Calculated properties

## β-Si3N4(0001) slab with 6.0 NH2 and 6.0 NH surface sites per nm², reaction Si-N-H* + TaCl5 → Si-N-TaCl4* + HCl (next cycle's ligand exchange; following N-H* + SiCl4 → N-SiCl3* + HCl and then N-SiCl3* + NH3 → N-SiCl2(NH2)* + HCl and then N-SiCl2(NH2)* + NH3 → N-SiCl(NH2)2* + HCl and then N-SiCl(NH2)2* + NH3 → N-Si(NH2)3* + HCl; the grafted Si is bonded to one NH of the surface), calculated in a cell of 1.50 square nanometers
r2SCAN+rVV10 results
equilibrium length of the product's newly created Ta-N bond: 1.98 Å